Simulation summary

[HSE06 on r2SCAN geometries] low-density non-crystalline InGaZnO4 (mass density 4.75 g/cm³), Ga atom (bonded to 4 O; 3.66 Å from the defect) at interstitial H (charge -1; as H on metal; nearest metals In at 1.8 Å, Ga at 3.0 Å, Ga at 3.0 Å, In at 3.0 Å and Zn at 3.1 Å) (remark: such values missed their lab check; a learned potential made the glass; usually not the lowest form at this charge): nuclear quadrupole coupling constant C_Q of ⁷¹Ga = 20.7 MHz